Computed values

formula, space group, system, method, remark, result
yttrium monoaluminate, R-3c, +1.5% biaxial strain in the (0001) plane, DFT (PBEsol), -, "energy relative to the unstrained cell 6.543 meV/atom; mean in-plane stress, positive in tension 7.131 GPa"
SnGe2S3, P4/mmm, -, hybrid DFT (HSE06), "doubtful: the step to a band edge, which was taken from another method's bands, may not hold here", calculated band gap 0.00 eV